First-principles data

When fcc platinum (uniaxial [001] strain of +2%) is calculated with GGA-PBEsol, the ρλ perpendicular to the c-axis is 3.441 10⁻¹⁶ Ω m², the (ρλ)_c is 3.537 10⁻¹⁶ Ω m², the energy relative to the unstrained structure is 3.151 meV/atom and the uniaxial stress σ (positive in tension) is 3.416 GPa.
We ran r²SCAN on Sc4ZnAs4S (R3m) and found that its crystallographic density D_x is 3.593 g/cm^3, its avg. NN distance r_NN is 2.539 angstrom, its cell parameter a is 4.202 angstrom, its cell length c is 52.30 angstrom and its mean distance between the scandium site and the 4 closest atoms is 2.609 angstrom.
When YO2 (Amm2) is calculated with r²SCAN, the highest zone-center phonon frequency of the computed cell is 838.8 cm^-1.
We ran optB88-vdW on AuPdZr4 (P4/mmm) and found that its heat of formation is -0.49 eV per atom.